{"compound": "elementary step CH3CH2I* → CH2CH2I* + H* on I-covered Mo(110) with 5.3 preadsorbed I atoms per nm²", "system": "1.12 nm² cell", "method": "r²SCAN+rVV10//rev-vdW-DF2", "remark": "the same calculation in rev-vdW-DF2 missed its lab check on clean surfaces' barriers; the barrier may be too high, as the path starts above the reactants' lowest state; the saddle is mainly another motion than the bond's breaking; further bonds break past the saddle", "activation energy from the adsorbed reactant [eV]": 0.69}
{"compound": "low quartz (silica)", "system": "S_{O}-Zr_{Si}, charge -1, spin 1/2, about C1 symmetry, nucleus: O with 2 Si at 1.62 Å, 3.3 Å from the atom with the most spin", "method": "PBEsol on HSE06 geometries", "¹⁷O A_iso [MHz]": -17.6, "A_dip(¹⁷O) (A∥ = A_iso + 2A_dip) [MHz]": -0.48, "¹⁷O NQCC [MHz]": -5.02, "Voronoi spin population of the atom [electrons]": 0.017}
{"compound": "a-HfO2 on a-In2O3", "system": "In atom (bonded to 5 O at 2.17 to 2.27 Å and 1 N at 2.20 Å; bonded to the added N; 2.1 Å into the amorphous In2O3 from the interface) at an O vacancy with added N (charge -1; at the interface) in a stack", "method": "PBEsol ΔSCF on HSE06 geometries", "remark": "atoms' shifts narrowly missed their lab check; one small model of the interface", "In 3d XPS peak shift toward higher binding energy from the average position inside the amorphous In2O3 before the defect is introduced [eV]": -0.86, "initial-state In 3d CLS vs. the mean line of the defect-free a-In2O3 interior [eV]": -0.79, "core-hole relaxation contribution to the In 3d chemical shift vs. the defect-free a-In2O3 interior average [eV]": -0.07}
{"compound": "exchange reaction SnCl4(g) + Ga(CH3)3(g) → Sn(CH3)Cl3(g) + Ga(CH3)2Cl(g)", "method": "transition-state theory with Eckart tunneling on r²SCAN-D4//ωB97X-D3(BJ)", "remark": "not checked against measurements", "log10 of the high-pressure-limit rate constant (cm³ molecule⁻¹ s⁻¹) at 100 °C": -16.9, "log10 of the high-pressure-limit rate constant (cm³ molecule⁻¹ s⁻¹) at 200 °C": -16.5, "log10 of the high-pressure-limit rate constant (cm³ molecule⁻¹ s⁻¹) at 300 °C": -16.1, "log10 of the high-pressure-limit rate constant (cm³ molecule⁻¹ s⁻¹) at 400 °C": -15.9}